TaW3O12(NO2) (space group No. 166) by r²SCAN+U => E_form -1.96 eV per atom
YZrAl6 (space group No. 123) by r²SCAN => E_form -0.47 eV per atom
WRuOs6 (space group P-6m2) by r²SCAN => E_form -0.04 eV per atom
Pd2Ga2Al (space group P-3m1) by r²SCAN => E_form -0.64 eV per atom
NdTiNbO6 (space group No. 14) by r²SCANh => E_form -3.40 eV per atom
La2NiIrSi2 (space group No. 44) by revTPSS => E_form -0.79 eV per atom
Ni3IrZn4 (space group No. 123) by r²SCAN => E_form -0.24 eV per atom
Li6Mg2ZnSi3Te12 (space group I-4) by r²SCAN => E_form -0.72 eV per atom